Computed values

Compound; Case; Functional; Remark; Result
beta-Si₃N₄ (101̄0) (clean surface); "surface Si atom (bonded to 4 N; 0.6 Å below the adsorbate-free surface's top heavy atom; one of 3 alike) beside intact adsorbed SiMe3(NMe2), at a coverage of 0.76/nm²"; HSE06 ΔSCF on r2SCAN+rVV10 geometries; "its lab check passed, but had no case like this; a bond of the surface opens"; "BE(Si 2p3/2) relative to E_vac of the surface prior to adsorption (single-line experimental calibration) 108.32 eV; EB(Si 2p3/2) − EB(substrate Si 2p3/2) 0.88 eV"
CH₃-terminated Si(111) (one CH₃ per surface Si atom); "surface Si atom (bonded to 3 Si, and to C of the adsorbate; 1.9 Å below the adsorbate-free surface's top heavy atom) beside reacted CF2 (turned into C2H3F2 (with CH3 from the slab, on Si)), at a coverage of 0.87/nm²"; r2SCAN ΔSCF on r2SCAN+rVV10 geometries; other products may be lower; "BE(Si 2p3/2) relative to E_vac of the surface prior to adsorption (single-line experimental calibration) 103.45 eV; EB(Si 2p3/2) − EB(substrate Si 2p3/2) 0.40 eV; initial-state component of the Si 2p3/2 binding energy shift with respect to the substrate line 0.20 eV; final-state (screening) contribution to the Si 2p3/2 binding energy shift from the substrate line 0.20 eV"
clean NiSi(010) surface (indexed in Pnma with b as the shortest axis); "surface Si atom (bonded to 4 Ni and Si, and to C of the adsorbate; level with the adsorbate-free surface's top heavy atom; one of 2 alike) beside intact adsorbed pyrrole, at a coverage of 0.89/nm²"; RPBE ΔSCF on r2SCAN+rVV10 geometries; "its lab check passed, but had no case like this; the thin slab distorts; the surface is metastable, as it has a lower form"; "Si 2p3/2 core-level binding energy (CLBE, Fermi-level reference, aligned to one measured peak) 99.36 eV; EB(Si 2p3/2) − EB(substrate Si 2p3/2) -0.32 eV"
Si₀.₅Ge₀.₅(100) slab with one Si-bound OH and one Ge-bound H per dimer, alternating between the two sides of the row; "Si atom (in C3H9Si; bonded to 3 C, and to O of the surface) of reacted SiHMe3 (split into C3H10OSi (with OH from the slab, with no bond to the surface) and H (on Si)), at a coverage of 0.82/nm²"; r2SCAN ΔSCF on r2SCAN+rVV10 geometries; "its lab check passed, but had no case like this; one random arrangement of the alloy; other products may be lower"; "BE(Si 2p3/2) relative to E_vac of the surface prior to adsorption (single-line experimental calibration) 105.15 eV; EB(Si 2p3/2) − EB(substrate Si 2p3/2) 1.51 eV; initial-state component of the Si 2p3/2 binding energy shift with respect to the substrate line -0.55 eV; final-state (screening) contribution to the Si 2p3/2 binding energy shift from the substrate line 2.06 eV"
dehydrated amorphous SiO₂ surface exposing strained silicon atoms and bearing 1.4 free OH groups per square nanometer; "surface Si atom (bonded to 4 O, and to O of the adsorbate; 1.5 Å below the adsorbate-free surface's top heavy atom) beside intact adsorbed O3, at a coverage of 0.69/nm²"; PBEsol ΔSCF on r2SCAN+rVV10 geometries; "its lab check passed, but had no case like this; one small patch, and a learned potential made the glass; the surface is metastable, as it has a lower form; less sure, as electrons probably drifted into a level that the hole pulls down"; "BE(Si 2p3/2) relative to E_vac of the surface prior to adsorption (single-line experimental calibration) 109.15 eV; EB(Si 2p3/2) − EB(substrate Si 2p3/2) 0.58 eV"